{"formula": "m-HfO2", "case": "interstitial iridium, spin magnetic moments of 1 and 0 μB in charge states +4 and +3, respectively", "xc": "DD-r2SCAN", "remark": "an unsure charge correction; the host also self-traps holes; such barriers missed their lab check, and real ones can be far lower", "classical hole-capture energy barrier from the crossing of the configuration-coordinate curves, initial charge +3 [eV]": 0.03, "hole capture barrier from Marcus theory (initial charge state +3) [eV]": 0.03}
{"formula": "monoclinic Ga2O3", "case": "missing gallium atom neighboring fluorine substituting for oxygen, charge 0, spin 1, on the Ga site with 4 O at a mean 1.84 Å and the O site with 3 Ga at a mean 1.91 Å, about C1 symmetry, nucleus: O with 3 Ga at 1.87 to 2.01 Å, 3.18 Å from the atom with the most spin", "xc": "PBEsol on HSE06 geometries", "remark": "the sign means little, as η is near 1", "¹⁷O nuclear quadrupole coupling e²Qq/h [MHz]": -4.07}
{"formula": "Ru(CH3C(O)CHC(CH2)O)(acac)(CO)2 adsorbed on Ru(0001)", "case": "acac: acetylacetonate", "xc": "r2SCAN+rVV10//rev-vdW-DF2", "remark": "the same calculation in rev-vdW-DF2 missed its lab check", "formation energy taking Ru(s), CH4(g), H2O(g) and H2(g) as the reference states [eV]": 11.43}
{"formula": "amorphous TiO2 with 4.1 OH per 100 Å² of surface", "case": "reaction C4H9S* + H* → BuSH at a full inhibitor layer of butanethiol (bound by BuSH + OH* → C4H9S* + H2O; 2.7 per nm²), supercell area of 1.46 nm²", "xc": "transition-state theory on optB88-vdW//r2SCAN+rVV10", "remark": "r2SCAN+rVV10 missed its lab check on layers' densities and losses; a higher saddle may lie on the way; one patch of a glass that a learned potential made; the loss may only thin the layer; the reference surface relaxed to a lower form", "base-10 logarithm of the per-site net rate in s⁻¹ at 150 °C, assuming no competing reactions": 3.4, "base-10 logarithm of the per-site net rate in s⁻¹ at 250 °C, assuming no competing reactions": 5.2, "base-10 logarithm of the per-site net rate in s⁻¹ at 350 °C, assuming no competing reactions": 6.4, "base-10 logarithm of the per-site net rate in s⁻¹ at 450 °C, assuming no competing reactions": 7.3}